First-principles data

r²SCAN+rVV10 predicts that a substrate-free ZrO2 film 3 cation layers thick, cut parallel to the (111) plane of the monoclinic P21/c crystal (2 F in place of one O, substitution density 4 per 49 Å² on each surface) (remark: not checked against measurements) has a surface stress along the cell's 7.33 Å edge (positive if tensile) of 0.04 N/m, a surface stress perpendicular to the cell's 7.33 Å edge (positive if tensile) of 1.44 N/m and a magnitude of the shear surface stress along the cell's 7.33 Å edge of 0.82 N/m.